optB88-vdW+SOC run on orthorhombic CeSn (Cmcm, No. 63), on the lattice of CeGa finished: density of states within about 0.2 eV of the Fermi energy = 3.408 states/eV per atom, maximum atom-resolved spin moment = 0.501 μB, largest magnitude of the atomic orbital moment μ_L = 0.466 μB